{"compound": "α-cristobalite SiO2(101) with 4.9 single silanols per nm²", "system": "etch step (*O)3Si(CH3) + Cl(g) → (*O)3Si(CH2•) + HCl(g) (Cl• taking H), 1.63 nm² cell", "method": "r2SCAN+rVV10", "E_HOMO − E_vac of the slab before reaction [eV]": -7.98, "vacuum-referenced lowest unoccupied eigenvalue of the slab prior to the step [eV]": -1.35, "outward dipole moment of the cell at the TS relative to the unreacted surface [e Å]": -0.18}